Calculations on the aqueous oxidation of the Si-H bond of SiH(CH3)2-H (a cluster model of hydrogen-rich SiC or SiCO) by HO2⁻ (one-step oxidation pathway at c_etchant = 1 M, model with 3 additional explicit H₂O) with ωB97M-V/SMD//B3LYP-D4 (remark: this method missed its lab check) yield a Δ‡G at 25 °C (greatest increase from the reactants or any preceding local minimum) of 90.6 kJ/mol, a decadic logarithm of the Eyring–Polanyi rate per bond in s⁻¹ at 25 °C with etchant at 1 mol dm⁻³ of -3.1 and a log_10 of the per-bond second-order Eyring rate constant (M⁻¹ s⁻¹) at 25 °C in the dilute limit of -3.1.

Calculations on an ordered monolayer of the thiol C8H18S (R-SH → RS* + ½ H2, R = octyl) on bare Ni(111) (5.5 molecules per nm², 2 per cell) with rev-vdW-DF2 (remark: this kind of calculation missed its lab check; such changes were mostly too negative) yield a Φ_coated − Φ_uncoated of -1.84 eV.

With HSE06, we obtain for a manganese–fluorine defect pair (Mn_Ga–Fᵢ) in gallium nitride (charge -1, spin 2, about Cs symmetry, nucleus: Ga with 4 N at 1.94 to 1.95 Å, 3.19 Å from the atom with the most spin, mean of 2 alike) a nuclear quadrupole coupling constant (NQCC) of gallium-69 of 2.30 MHz, an asymmetry parameter of the electric-field-gradient (EFG) tensor of 0.75, an atomic spin population (Voronoi partitioning) of 0.008 electrons, an atomic s spin population ρ_s (PAW sphere) of 0.004 electrons, a p-orbital spin population in the atom's PAW sphere of 0.005 electrons and a N_d↑ − N_d↓ in the atom's PAW sphere of 0.001 electrons.

With r2SCAN, we obtain for a magnesium–phosphorus defect pair (MgSi–PC) in 4H-silicon carbide (4H polytype, charge 0, Cs but nearly C3v symmetry, local vibrational mode: the 2nd highest of 4, in a phonon gap) a fractional contribution to the mode kinetic energy from a C neighbour 2.02 Å away from the Mg of the defect of 0.32, a fractional contribution to the mode kinetic energy from a C neighbour 2.03 Å away from the Mg of the defect of 0.25, a mode kinetic energy fraction on the defect Mg of 0.13, a fractional contribution to the mode kinetic energy from a C neighbour 2.52 Å away from the Mg of the defect of 0.04 and a fraction of the mode's kinetic energy on a nearby Si atom of 0.04.

With r2SCAN molecular dynamics, we obtain for one impact of a neutral 25 eV Ar atom on monolayer of WS2 (incident along the normal, on a line that passes 0.49 Å from S at the top and 1.42 Å from W 1.6 Å below the top, slab at 0 K) (remark: one trajectory, not a mean) a max. Ar depth relative to the highest host atom (positive below, negative above) of -0.79 Å, a r_min(projectile–S) over the trajectory of 1.63 Å, a r_min(projectile–W) over the trajectory of 2.62 Å, a max. recoil KE of any S slab atom of 8.82 eV and a max. recoil KE of any W slab atom of 4.07 eV.

With rev-vdW-DF2, we obtain for the reaction Ru(C6H6)(chd)* → Ru(cyclo[CH2CHCHCHCHCH])(C6H6)* + H* on Al/Ru-terminated RuAl(110) (chd: 1,3-cyclohexadiene) (remark: this method missed its lab check; the barrier may be too low, as DFT didn't follow the whole path) a transition-state energy relative to the adsorbed reactant of 0.62 eV and an energy of the activated complex relative to the reactant in the gas phase of -0.50 eV.

With B3LYP-D4/C-PCM, we obtain for the intermediate in the aqueous oxidation of the Si-Si bond of SiHF-Si on an edge of a ten-atom cage cut from silicon and capped with H, as on a (100) face (a cluster model of silicon) by H2O2 with NH3 (3 further explicit waters, etchant at 1 mol/L, its parts already together, multistep oxidation; at this point: adduct) a distance between the central Si and the leaving Si of 2.374 Å, a Si–O bond distance (new bond) of 1.867 Å and an angle between the newly bound group and the leaving group at the reaction center of 83 °.

Calculations on an antiparallel bilayer of GaSe-type AlSe on HfSe2 in AbC CbbC stacking (sites labeled bottom to top, uppercase for anions and lowercase for cations, strained to the same lattice parameter) with r2SCAN+rVV10 (remark: not checked against measurements) yield an energy relative to AbC AccA stacking of 69.60 meV per unit cell, a spacing of the atomic planes bounding the van der Waals gap of 3.851 Å and a Δφ (electrostatic potential in vacuum, above minus below) of 116.7 mV.

With r2SCAN with semicore states, we obtain for a Ga atom (bonded to 4 O at 1.81 to 1.92 Å) (the 3rd highest in coupling of 6 such) in amorphous Ga-Zn oxide (Ga:Zn = 1:1) (defect-free, quenched sample 3) (remark: such values missed their lab check; a learned potential made the glass) a NQCC C_Q for Ga-71 of -13.6 MHz.

With ωB97M-V//ωB97X-D3(BJ), we obtain for the gas-phase abstraction Nb(CH3)3Cl2 + OH → Nb(CH2)(CH3)2Cl2 + H2O (remark: this method missed its lab check on transition metals' reaction enthalpies; a species has a lower, rearranged form) a ΔH_rxn at 298 K of -84.4 kJ/mol, a ΔG_r at 1 bar and 100 °C of -91.6 kJ/mol, a ΔG_r at 1 bar and 200 °C of -93.9 kJ/mol, a ΔG_r at 1 bar and 300 °C of -96.2 kJ/mol and a ΔG_r at 1 bar and 400 °C of -98.6 kJ/mol.

Calculations on a silver–sodium defect pair (AgZn–NaZn) in zinc oxide (lowest-energy structure taken separately for each charge) with HSE06 (remark: the pair may not be bound; not checked against measurements) yield a change in defect formation energy at -1.5% volumetric strain under hydrostatic deformation, charge state -2, Fermi level at the VBM of 166 meV, a change in defect formation energy at +1.5% volumetric strain under hydrostatic deformation, charge state -2, Fermi level at the VBM of -172 meV, a ΔE_form (-2% biaxial strain, (001) plane, q = -2, E_F at VBM) of 209 meV, a ΔE_form (+2% biaxial strain, (001) plane, q = -2, E_F at VBM) of -310 meV, an E_form(ε = -1%) − E_form(ε = 0), uniaxial σ ∥ [100], q = -2, E_F = E_V, lowest-energy orientation of -2 meV and an E_form(ε = +1%) − E_form(ε = 0), uniaxial σ ∥ [100], q = -2, E_F = E_V, lowest-energy orientation of -74 meV.

Calculations on the Sb recoil in antimony telluride (tetradymite structure, primary knock-on atom coordinated by 6 Te, 140-atom simulation cell at 0 K with the r2SCAN+rVV10 lattice, Miller-Bravais recoil direction [-1 0.13 0.87 0.07], 18° from the nearest bond direction, straight-line path passing 0.9 Å from the Te atom 2.8 Å ahead, single 32.6 eV recoil event) with r2SCAN (remark: not checked against measurements) yield a stored energy E_stored of the displacement damage after structural relaxation of 3.13 eV.

Calculations on a titanium–zirconium defect pair (TiAl–ZrAl) in aluminum nitride (q = -2) with r2SCAN (remark: such values missed their lab check, which had only other elements) yield an initial-state chemical shift of the Al 2p binding energy with respect to the defect-free host, averaged over 2 atoms located 2.7 Å from the center of the defect of -1.27 eV, an initial-state chemical shift of the Al 2p binding energy with respect to the defect-free host, averaged over 2 atoms located 2.9 Å from the center of the defect of -1.25 eV, a defect-induced change in the 2p binding energy of one aluminum atom 3.3 Å from the center of the defect (initial-state model, relative to the perfect crystal) of -0.94 eV, a defect-induced change in the 2p binding energy of one aluminum atom 3.6 Å from the center of the defect (initial-state model, relative to the perfect crystal) of -0.73 eV and an initial-state chemical shift of the Al 2p binding energy with respect to the defect-free host, averaged over 2 atoms located 4.2 Å from the center of the defect of -0.72 eV.

With LAK ΔSCF on r2SCAN geometries, we obtain for a Hf atom (bonded to 4 O at 1.96 to 2.47 Å, 1 Cl at 2.95 Å, 1 Al at 2.99 Å and 1 Ti at 3.24 Å; bonded to the added Cl; 2.6 Å into the monoclinic HfO2(001) from the electrode's outer plane) at Cl on O's site (2.2 Å into the monoclinic HfO2(001) from the electrode's outer plane) in a stack of monoclinic-phase HfO₂(001) capacitor with Ti₃AlC(001) electrodes (remark: atoms' shifts narrowly missed their lab check; one small model of the interface; the stack's own moments are left out; a final state screened by an electron from the metal, up to 1 eV under the poorly screened one; the oxide's binding energies are probably too high) a Hf 4f core-level shift relative to the free HfF₄ molecule (solid BE from E_F, molecular BE from E_vac) of -8.86 eV.

With HSE06, we obtain for a vanadium-on-boron substitution in cubic boron nitride (remark: this method missed its lab check on levels) a free-to-bound emission linewidth at room temperature (electron capture in charge state +1) of 0.63 eV.

With r2SCAN+rVV10, we obtain for a shorted Pt(111)/w-Al₀.₆₇Sc₀.₃₃N(0001)/Pd(111) stack, listed bottom/film/top (8 cation planes thick, ordered alloy with zigzag chains of the rarer cation, fcc Pt and fcc Pd strained to fit the film, abrupt single-domain model, polarized away from the top interface, planes counted from the interface that the polarization points away from) (remark: not checked against measurements) a LDOS at E_F (cation plane 1) of 0.022 per eV per cation, a LDOS at E_F (cation plane 2) of 0.0046 per eV per cation, a LDOS at E_F (cation plane 3) of 0.00052 per eV per cation, a LDOS at E_F (cation plane 4) of 0.00013 per eV per cation, a LDOS at E_F (cation plane 5) of 0.00029 per eV per cation and a LDOS at E_F (cation plane 6) of 0.00067 per eV per cation.

Calculations on an O vacancy holding two H in amorphous Ga-Zn oxide (Ga:Zn = 1:5) (mean over sites) with HSE06 (relaxed in HSE06) + transition-state theory with r2SCAN prefactors (remark: a learned potential made the glass; not checked against measurements) yield a log10 rate constant (s⁻¹) for the lowest-barrier formation of H₂ from two metal-bound H, q = 0, T = 100 °C of -12.9, a log10 rate constant (s⁻¹) for the lowest-barrier formation of H₂ from two metal-bound H, q = 0, T = 250 °C of -5.2 and a log10 rate constant (s⁻¹) for the lowest-barrier formation of H₂ from two metal-bound H, q = 0, T = 400 °C of -0.9.

Calculations on the homogeneous gas reaction SiH₃N(CH₃)₂ + F → SiH₂N(CH₃)₂ + HF (abstraction by F) with PW6B95-D3(BJ)//ωB97X-D3(BJ) yield a ΔH_rxn at 298 K of -194.3 kJ/mol.

Calculations on a WSe₂ monolayer on a polar single-layer CuBiP₂Se₆ substrate (2×2 stacked on 1×1, lattice mismatch accommodated by straining the polar layer, when its dipole moment, initially directed away from WSe₂, is reversed) with rev-vdW-DF2 (remark: not checked against measurements; sensitive to the choice of valence shells) yield an area-normalized energy change of -1.04 meV/Å^2.

Calculations on an O atom (bonded to 2 Si of the surface) of reacted N2O (split into N2 (with no bond to the surface) and O (on Si)) on Si0.5Ge0.5(100), with OH on each dimer's Si and H on its Ge, on alternate sides of the row (coverage 0.82 per nm²) with PBEsol ΔSCF on r2SCAN+rVV10 geometries (remark: one random arrangement of the alloy; other products may be lower) yield an E_B(O 1s) (adsorbate-free surface E_vac = 0, calibrated to one experimental line) of 535.67 eV.

With ωB97M-V/SMD//B3LYP-D4, we obtain for the third transition state in the aqueous cleavage of the Ge-Ge bond of Ge(GeH3)(OH)2-GeH3 (a cluster model of germanium) by HF2⁻ (no further explicit waters, etchant at 1 mol/L, associative path; at this point: 2 H transfers) an IAO partial charge of the central Ge of 1.37 e and an IAO charge on the leaving Ge of -0.12 e.

With HSE06, we obtain for an O vacancy with 2 F atoms added near the interface between amorphous Al₂O₃ and β-Ga₂O₃(-201) (β-Ga₂O₃, 1.1 Å from interface 1) (remark: one site in one model) a total spin magnetisation in charge state 0 of 0.00 μB.

Calculations on Be migration by the vacancy mechanism in NbSi2 (P6222) (on Si's site, paired with a vacancy of Si) with r2SCAN (remark: not checked against measurements; activation energies built on it missed their lab check) yield an activation energy for migration within the (001) plane of 0.88 eV, an upper limit on the migration energy for diffusion in all three dimensions of 1.09 eV and a highest transition-state energy among the impurity hops, referenced to the ground-state impurity–vacancy complex of 0.88 eV.

Calculations on grain boundary diffusion of Ta in bcc Mo along the Σ5(310)[001] symmetric tilt boundary with RPBE (remark: the same calculation in r2SCAN missed its lab check) yield a Q along [1-30] (formation + migration) of 3.30 eV.

With G0W0@ωB97X-D3(BJ)//ωB97X-D3(BJ), we obtain for gaseous SnH2(OMe) (name: dihydrido(methoxo)tin) (remark: not checked against measurements) a BE of occupied level 1 (levels counted from the highest, degeneracies grouped) of 8.4 eV, a BE of occupied level 2 (levels counted from the highest, degeneracies grouped) of 10.3 eV, a BE of occupied level 3 (levels counted from the highest, degeneracies grouped) of 10.7 eV, a BE of occupied level 4 (levels counted from the highest, degeneracies grouped) of 11.1 eV, a BE of occupied level 5 (levels counted from the highest, degeneracies grouped) of 11.7 eV and a BE of occupied level 6 (levels counted from the highest, degeneracies grouped) of 12.2 eV.

With optB88-vdW//rev-vdW-DF2, we obtain for a homoepitaxial Ir adatom layer on Ir(100) (in-plane cell area 1.19 nm²) (remark: not checked against measurements; lies above a mixture of thinner and denser layers in rev-vdW-DF2) an average formation energy per adsorbate at a coverage of 2.5 nm⁻², relative to bulk Ir of 0.37 eV, an average formation energy per adsorbate at a coverage of 5.0 nm⁻², relative to bulk Ir of 0.28 eV, an average formation energy per adsorbate at a coverage of 7.6 nm⁻², relative to bulk Ir of 0.19 eV and an average formation energy per adsorbate at a coverage of 10.1 nm⁻², relative to bulk Ir of 0.10 eV.

Calculations on Rh on In's site in InAlP2 (P-4m2) with G0W0@r2SCAN + r2SCAN relaxation energies (remark: less sure for a partly filled d or f shell; not converged with the cell's size; not checked against measurements) yield a (0/-1) CTL above the VBM of 1.35 eV.

With r2SCAN+rVV10 with PBEsol's Born charges and ε∞, we obtain for (Bi, Li) co-doped CaTiO₃ perovskite (1 Bi and 1 Li on Ca sites per 8 f.u.) (lowest-energy config. found, stress = 0, SG Pm, pseudocubic a ≤ b ≤ c, single domain, 0 K, const. strain) (remark: this method missed its lab check; the perovskite cell's tilts and polarity may come from its cation order; the cell is polar, so this may be a frozen ferroelectric's response; r2SCAN+rVV10 overestimates undoped CaTiO3's permittivity) a large-signal permittivity along a over ±1 MV/cm of 147, an electric-field-induced polarisation in the a direction at 1 MV/cm of 12.96 μC cm⁻² and a stored energy density ∫E dP from 0 to 1 MV/cm along a of 5.91 J/cm³.

Calculations on wurtzite GaN with Mg on 16.7% of the cation sites and Hf on 16.7% of the cation sites ((0001) film at 0% biaxial strain, one quasi-random Ga32Mg8Hf8N48 cell, single domain) with LDA (remark: the same calculation in r2SCAN+rVV10 missed its lab check) yield a d33,f along the film normal of 6.87 pm/V.

With HSE06 on r2SCAN geometries, we obtain for a Zn atom (bonded to 5 O; to 6 O without the defect; 3.84 Å from the defect) at interstitial H (charge +1; as a hydroxyl; nearest metals Ga at 2.3 Å, Ga at 2.8 Å, Ga at 2.9 Å, Zn at 2.9 Å and Ga at 3.1 Å) in a-Ga-Zn-O (cation ratio Ga:Zn = 5:1) (remark: such values missed their lab check; a learned potential made the glass) a ⁶⁷Zn C_Q of 11.5 MHz.

Calculations on Zn impurity in hexagonal tantalum nitride (P-6m2) (chemical potentials bounded by the elemental phases or spontaneous vacancy formation, competing compounds not considered) with optB86b-vdW on r2SCAN geometries (remark: the same calculation in r2SCAN missed its lab check; may not be converged with the cell's size; this route is in doubt) yield an equilibrium activation energy Q for diffusion via N vacancies in the Ta-rich limit, measured from its lowest-energy site of 7.43 eV and an activation energy for N-vacancy-mediated diffusion at equilibrium under N-rich conditions, referenced to the most stable site of 15.43 eV.

With rev-vdW-DF2//r2SCAN+rVV10, we obtain for the etch step (*O)3Si(OH) + HF(g) + NH3(g) → (*O)3SiF + H2O(g) + NH3(g) (HF replacing OH, with NH3 as the proton's relay) on amorphous SiO2 with 4.1 OH per nm² (at a site where one Si atom starts bonded to O at 1.59, O at 1.61, O at 1.64, O at 1.65 Å, 1.45 nm² cell) (remark: not checked against measurements; a proton is already shared or passed in the adsorbed state; one patch of a glass that a learned potential made; one site of one small amorphous model; the surface is metastable, as it has a lower form) a coadsorption energy of the two molecules before reaction (negative = bound) of -1.81 eV.